We ran DD-RSH-CAM on interstitial N (N_i) in alpha-dibismuth tritelluride and found that its shortest N–Te bond length, q = 0 is 1.99 Å and its shortest N–Te bond length, q = -1 is 2.06 Å.
When interstitial N in BiSbTe3 (P2/m) (an ordered alloy) is calculated with HSE (remark: this charge state isn't settled), the shortest N–Te bond length, q = -1 is 2.05 Å.